Computed values

| compound | space group | case | theory | remark | result |
|---|---|---|---|---|---|
| ordered Hf0.5Zr0.5Se3 | No. 2 | - | rev-vdW-DF2 | doubtful: it includes the strain energy of another functional's geometry | energy of mixing from HfSe3 and ZrSe3 in the P21/m structure -0.090 meV/atom |
| NiCuZnAl(110) surface | No. 99 | 4.1 Å film | HSE06 | - | density of states within about 0.2 eV of the Fermi level 0.456 states/eV per atom |